First-principles data

amorphous InZnO_x (In/Zn = 1/2), Zn atom (bonded to 5 O; to 4 O without the defect; 2.68 Å from the defect) at an O vacancy holding two H (charge +2; as one H on metal and a hydroxyl; the missing O was bonded to 2 In and 2 Zn; nearest metals Zn at 1.9 Å, In at 2.4 Å, Zn at 2.7 Å, In at 2.7 Å and Zn at 3.1 Å) | DFT (r2SCAN) (remark: not checked against measurements; a learned potential made the glass; without the cell's charged background, about 0.2 eV higher per unit of positive charge; with the core hole its sign may differ) | Zn 1s binding energy shift in the initial-state approximation, relative to the Zn mean in the pristine film -0.08 eV | ΔEB(Zn 1s, initial state) with respect to the same site in the defect-free cell 0.15 eV
bare W(110), band of the C-C stretch of CH3 bonded to C (mixed with the wag of CH2 bonded to C and Ru; rock of CH2 bonded to C and Ru; the higher in wavenumber of 2 such; one mode per cell) at the reacting site after the step Ru(dmbd)(CO)3 → Ru(dmbd)(CO)2* + CO* (dmbd = 2,3-dimethylbutadiene), 1.1 nm² cell | r2SCAN+rVV10 (remark: such values missed their lab check in r2SCAN+rVV10; the product may have lower forms) | harmonic frequency ω 905 cm^-1